ordered ZnS0.6Se0.4 (space group R-3m) by WC → formation energy per atom -0.6 eV per atom
4H-Ag, +2.4% [11-20] uniaxial strain by HISS → density of states N(E) averaged over approximately E_F ± 0.2 eV 0.230 states/eV per atom, average Fermi velocity 15.35 10⁵ m/s, energy difference ΔE with respect to the unstrained lattice 2.002 meV/atom, uniaxial stress (+ tensile, − compressive) 1.231 GPa
CrTa5 (space group P4/mmm) by HSE → lowest zone-centre optic mode frequency (negative when imaginary) 26.12 1/cm
Au2BaTe4Ti (space group I222) by GGA-PBEsol → formation energy per atom -0.6 eV per atom